crystal & space group & method & formation energy from the elements [eV/atom] \\
\hline
Cr1 N3 Ti2 & Immm & PET-OMat-S (machine-learned potential) & -1.32 \\